Fe/Ir(100), single adatom at a close-packed step
functional: r2SCAN+rVV10
d(Ir)_min at the bottom of the step: 2.48 Å
Bader charge at the foot of the step: 0.75 e
absolute Hirshfeld spin magnetic moment at the base of the step: 3.49 μ_B